Simulation summary

PBEsol with the coupling to phonons run on Y5GaAl2Si7 in P-6m2 finished: Sommerfeld coefficient γ = 23.25 mJ/(mol K²)